We ran AM05 on Al1 Fe2 Rh2 Ti2 Zn1 (space group P-4m2, #115) and found that its net magnetic moment μ is 0.1 μB per atom. When Zn8SeS3Te4 (space group C2) is calculated with Stillinger-Weber (force field) (remark: without LO-TO splitting), the ω_max(Γ) is 428 cm^-1. We ran MACE-MPA-0 (machine-learned potential) on Ga2 Pb1 Pt2 (space group P63/mmc, #194) and found that its Voigt–Reuss–Hill shear modulus is 21.19 GPa, its Young's modulus E in the Hill approximation is 58.80 GPa, its second-order elastic constant C11 is 96.70 GPa, its second-order elastic constant C12 is 78.11 GPa, its second-order elastic constant C13 is 75.54 GPa and its second-order elastic constant C33 is 146.2 GPa. We ran MS-PBEl on Cs1 N4 Rb1 V2 (space group F-43m, #216) (-2.4% biaxial strain in the (001) plane) and found that its calculated VBM–CBM gap is 0.7 eV. When Ba5 Cd8 La2 Sr1 (space group I4/mmm, #139) (on the lattice of Ba5SrLa2In8) is calculated with HSE06, the DOS within ~0.4 eV of E_F is 0.748 states/eV per atom. We ran PBEsol on cubic HgTe (space group F-43m, #216) (-3% biaxial strain in the (110) plane) and found that its E_strain is 13.06 meV per atom and its mean in-plane stress (negative in compression) is -2.035 GPa. When MgZnPt6 (space group Fm-3m) (-2.4% biaxial strain in the (111) plane) is calculated with HISS, the DOS within ~0.2 eV of E_F is 0.595 states/eV per atom, the E_strain is 25.70 meV per atom and the mean in-plane stress (negative in compression) is -12.36 GPa. We ran r²SCAN on AgBC4N4 (space group P-43m) (+1.6% uniaxial strain along [001]) and found that its E_strain is -0.120 meV per atom and its uniaxial normal stress (compression negative) is 0.088 GPa.